crystal; symmetry; system; method; remark; result
CsOsNO3; Pnma; F substituting for O (3-fold site), 1 in 12; HSE06; doubtful; calculated maximum gap around the Fermi energy 2.594 eV
MoPO4F; C2/c; -; HSE06; -; largest atomic spin magnetic moment 1.726 Bohr magnetons